Calculated properties

Q: What does SCAN+rVV10 give for Cs2RbNbOF5 (I4mm, tetragonal) (remark: doubtful: a missing or small moment may come from starting with too little spin, or none)?
A: The DOS within ~0.2 eV of E_F is 0.551 states/eV per atom.

Q: What does PET-OMat-S (machine-learned potential) give for Nb2MnPd9 (P4/mmm)?
A: The formation enthalpy is -0.4 eV atom⁻¹.

Task: estimate the r2SCAN meta-GGA result for BaSrHfS4 (P2_1/m, monoclinic).
Answer: volume 29 Å^3/atom

Task: estimate the HSE06 hybrid DFT result for ordered TiS0.5Te1.5 (Pm, monoclinic).
Answer: calculated energy band gap 0.0 eV